According to r²SCAN, hP12-tungsten diboride [P63/mmc] has an orientation-averaged linear CTE (1000 K) of 7.0 ppm/K and an orientation-averaged linear CTE (1300 K) of 7.1 ppm/K. According to r²SCAN, ThCr2Si2-type Co2SrSi2 has an orientation-averaged linear CTE (100 K) of 5.9 ppm/K, an orientation-averaged linear CTE (200 K) of 8.8 ppm/K, an orientation-averaged linear CTE (300 K) of 9.8 ppm/K, an orientation-averaged linear CTE (400 K) of 10.2 ppm/K, an orientation-averaged linear CTE (500 K) of 10.4 ppm/K and an orientation-averaged linear CTE (700 K) of 10.6 ppm/K. At the r²SCAN+rVV10 level, HgMg3Te4 [P-43m] shows an orientation-averaged linear CTE (200 K) of 3.9 ppm/K, an orientation-averaged linear CTE (300 K) of 4.7 ppm/K, an orientation-averaged linear CTE (400 K) of 5.1 ppm/K, an orientation-averaged linear CTE (500 K) of 5.2 ppm/K, an orientation-averaged linear CTE (700 K) of 5.4 ppm/K and an orientation-averaged linear CTE (1000 K) of 5.4 ppm/K. At the r²SCAN level, Ba3(AsO4)2 (barium arsenate) [R-3m] shows an orientation-averaged linear CTE (100 K) of 11.4 ppm/K, an orientation-averaged linear CTE (200 K) of 14.2 ppm/K, an orientation-averaged linear CTE (300 K) of 15.2 ppm/K, an orientation-averaged linear CTE (400 K) of 15.7 ppm/K, an orientation-averaged linear CTE (500 K) of 16.0 ppm/K and an orientation-averaged linear CTE (700 K) of 16.3 ppm/K.